First-principles data

- single Rh adatom on diamond(111), with one H on each top C atom: DFT-PBEsol (remark: the same calculation in r2SCAN+rVV10 missed its lab check on metal adatoms; it has partly or wholly broken a bond of the surface) adsorption energy relative to the free atom (negative = bound) -2.097 eV
- P21/c monoclinic phase of HfO2 with Sr dopants at 3.12% of cation sites and charge-neutralizing O vacancies at 1.56% of sites, clamped to the polar phase's (001) plane at -3% biaxial strain, in its own lowest orientation, one quasi-random Hf31SrO63 cell: DFT-PBEsol (remark: not checked against measurements) shortest axis of the pseudocubic unit cell 4.872 Å, intermediate axis length of the pseudocubic unit cell 5.083 Å, largest pseudocubic lattice parameter 5.400 Å